Simulation summary

As measured, undoped BeO (P63mc) has a band gap of 10.6 eV. We ran DSH on neutral H in an interstitial position in hexagonal beryllium monoxide (space group P63/m) (36-atom cell) and found that its computed widest band gap in the vicinity of the Fermi level is 7.190 eV, its computed energy of the lowest unoccupied state relative to the highest occupied state is 7.190 eV, its net spin magnetic moment per cell is 1 Bohr magnetons and its max. atomic spin moment ms is 0.383 Bohr magnetons.
When triclinic ordered Rb0.75K0.25Cl2 (space group P1) is calculated with DFT (r2SCAN) (remark: doubtful: it includes the strain energy of another functional's geometry), the energy relative to the composition-weighted average of KCl2 and RbCl2 in their C2/m forms is 3.019 meV/atom.
We ran DFT (r2SCAN) on rhombohedral Ba1 La1 Te2(10-10) (space group R-3m) (5.4 Å film) and found that its work function is 2.91 eV.
When orthorhombic Hg3 S2 Se1(010) (space group Cmc21) (10.9 Å film) is calculated with DFT (PBEsol), the computed bandgap is 0.41 eV.
We ran DFT (r2SCAN) on a neutral Pd-on-Zn antisite (site 1 of 5) in Ca2PdZn7 (space group P-4m2) (30-atom cell, from the pure elements) and found that its energy of formation is -0.74 eV.
When the (110) surface of NiTaO4 (space group I41md) (4.6 Å film) is calculated with r²SCAN+rVV10 (remark: doubtful: it includes the strain energy of another functional's geometry), the surface energy is 1.28 J/m^2.
When anatase-type TaNO is calculated with DFT (r2SCAN), the unit-cell edge length a is 3.908 Å and the lattice parameter c is 10.28 Å.
When bcc elemental sodium is calculated with optB86b-vdW (remark: doubtful: the k-mesh, or the interpolation on it, may be too coarse), the electronic density of states near the Fermi level (within about 0.4 eV) is 0.535 states/eV per atom.